DFT results

Formula	Space group	Method	Result
Ni2GeAs	P-6m2	r2SCAN	D_calc 7.93 g/cm³; ΔE vs. competing phases 5 meV atom⁻¹; cohesion energy 4.29 eV atom⁻¹; DOS at the Fermi level 0.58 per eV per atom
BaGaSi	P6₃/mmc	r2SCAN+rVV10	D_calc 4.94 g/cm³; ΔE vs. competing phases -12 meV atom⁻¹; cohesion energy 3.94 eV atom⁻¹; DOS at the Fermi level 0.40 per eV per atom
NaAgPb5	P4/mmm	r2SCAN+rVV10	D_calc 9.77 g/cm³; ΔE vs. competing phases 44 meV atom⁻¹; cohesion energy 2.87 eV atom⁻¹; DOS at the Fermi level 0.34 per eV per atom
Sc₃Mg	P6₃/mmc	PBEsol	D_calc 2.84 g/cm³; DOS at the Fermi level 1.70 per eV per atom
CsPdTlAs₂	Cmcm	r2SCAN+rVV10	D_calc 6.76 g/cm³; ΔE vs. competing phases 21 meV atom⁻¹; cohesion energy 3.15 eV atom⁻¹
ScCuSn	P6₃mc	HSE06	D_calc 6.56 g/cm³
Au2Ga2Sn	I4/mmm	r2SCAN	D_calc 11.00 g/cm³; ΔE vs. competing phases 117 meV atom⁻¹; cohesion energy 3.24 eV atom⁻¹; DOS at the Fermi level 0.40 per eV per atom
BeCO₃	P2₁	r2SCAN+rVV10	D_calc 2.35 g/cm³; cohesion energy 6.01 eV atom⁻¹
Tl2IBr	P63/mmc	r2SCAN+rVV10	D_calc 6.55 g/cm³; cohesion energy 2.70 eV atom⁻¹
Pd₂BiSb	P6̄m2	r2SCAN	D_calc 10.42 g/cm³; ΔE vs. competing phases 12 meV atom⁻¹; cohesion energy 3.61 eV atom⁻¹; DOS at the Fermi level 0.44 per eV per atom
MgAl₂SiO₆	R3	r2SCAN	D_calc 3.95 g/cm³; ΔE vs. competing phases 111 meV atom⁻¹; cohesion energy 6.14 eV atom⁻¹
SrP₃	C2/m	r2SCAN	D_calc 3.36 g/cm³; DOS at the Fermi level 0.01 per eV per atom
KNaH2	I41/amd	rev-vdW-DF2	D_calc 1.46 g/cm³; ΔE vs. competing phases 33 meV atom⁻¹
AlSbI₅	P1̄	r2SCAN+D4	D_calc 4.44 g/cm³; ΔE vs. competing phases 50 meV atom⁻¹
AcSbO	P4/nmm	r2SCAN+rVV10	D_calc 7.75 g/cm³; ΔE vs. competing phases 14 meV atom⁻¹; cohesion energy 5.61 eV atom⁻¹; DOS at the Fermi level 0.17 per eV per atom
Ac₃Pt	P3̄m1	PBEsol	D_calc 9.39 g/cm³; DOS at the Fermi level 1.33 per eV per atom